Computed values

BN(C(CH3)(NCH3))(CH3) on Ru(10-15) by optB88-vdW//rev-vdW-DF2 (remark: the same calculation in rev-vdW-DF2 missed its lab check) -> formation energy with BH3(g), NH3(g), CH4(g) and H2(g) as reference species 0.06 eV
a-In–Ga–Zn–O with cation ratio In:Ga:Zn = 10:1:1, In atom (neighbours O at 2.00, 2.10, 2.12 and 2.21 Å; H at 1.96 Å; nearest metal In at 3.05 Å; 1.96 Å from the defect) at an O vacancy holding one H (charge +1; as H on metal; the missing O was bonded to 4 In; nearest metals In at 2.2 Å, In at 2.2 Å, In at 2.3 Å, In at 2.3 Å and In at 3.4 Å) by HSE06 ΔSCF on r2SCAN geometries (remark: not checked against measurements; a learned potential made the glass; without the cell's charged background, about 0.2 eV higher per unit of positive charge) -> In 3d XPS binding energy shift vs. the mean over In atoms in the defect-free film 0.22 eV
amorphous In-Ga-Zn oxide (In:Ga:Zn = 2:1:3), In atom (neighbours O at 2.07, 2.10, 2.15 and 2.25 Å; nearest metal Zn at 2.95 Å; 1.9 Å from the defect) with the most spin in its sphere at an O vacancy (charge +1; the missing O was bonded to 2 In, 1 Ga and 1 Zn; nearest metals In at 1.9 Å, Zn at 2.2 Å, Ga at 2.3 Å, In at 2.8 Å and Zn at 3.7 Å) by LAK on r2SCAN geometries (remark: not checked against measurements; a learned potential made the glass; the isotropic part lacks core polarization; this form is never the stable one in HSE06) -> isotropic ¹¹⁵In HFCC 2636 MHz, principal hyperfine parameter Aii of ¹¹⁵In (smallest in magnitude) 2545 MHz, A_mid(¹¹⁵In) (hyperfine principal value of intermediate magnitude) 2550 MHz, largest-magnitude principal value of the ¹¹⁵In hyperfine tensor 2813 MHz
nickeline (nickel arsenide), grain-boundary-free, perfectly rough surfaces (p = 0), orientationally averaged by r2SCAN + a Boltzmann size-effect model (remark: not checked against measurements; its bulk resistivity comes from a calculation that missed its lab check; the lattice has imaginary phonons at 295 K in one or more functionals) -> thin-film resistivity at 295 K and 5 nm thickness 23.1 micro-ohm cm, thin-film resistivity at 295 K and 10 nm thickness 18.8 micro-ohm cm, thin-film resistivity at 295 K and 20 nm thickness 16.7 micro-ohm cm, thin-film resistivity at 295 K and 50 nm thickness 15.4 micro-ohm cm
a-In–Ga–Zn–O with cation ratio In:Ga:Zn = 1:2:1, O atom (bonded to 1 In, 2 Ga and 1 Zn at 1.87 to 2.61 Å), melt-quench model no. 4, without defects by r2SCAN with semicore states (remark: such values missed their lab check; a learned potential made the glass) -> oxygen-17 quadrupolar coupling C_Q 3.79 MHz
MgO [Fm-3m], N on O's site, charge +2, spin 1/2, about C2v symmetry, nucleus: Mg with 5 O at 1.93 to 2.16 Å and 1 N at 1.98 Å, 1.98 Å from the atom with the most spin, mean of 2 alike by DD-PBE0 on HSE06 geometries (remark: this charge is never the stable one) -> CQ(²⁵Mg) 10.8 MHz, ∫(ρ↑ − ρ↓) dV over the atom's Voronoi cell -0.003 electrons
formation of [Sc(C4H4O6)(H2O)4]⁺ from [Sc(H2O)7]³⁺ and C4H4O6²⁻ in aqueous solution with release of 3 H2O, ligand, in any protonation state: L-tartrate by PBE0-D3(BJ)/SMD//B3LYP-D4 with no outer waters (remark: the same calculation in ωB97M-V/SMD missed its lab check; the method's mean absolute error on like measurements is 8.8 log units) -> common logarithm of the equilibrium binding constant at 25 °C 19.1
wurtzite AlN with Ca on 8.33% of the cation sites and Zr on 8.33% of the cation sites, (0001) film at -2% biaxial strain, one quasi-random Al40Ca4Zr4N48 cell by DFT (PBEsol) (remark: the same calculation in r2SCAN+rVV10 missed its lab check) -> thickness-extensional coupling factor squared, k_t² 5.4 %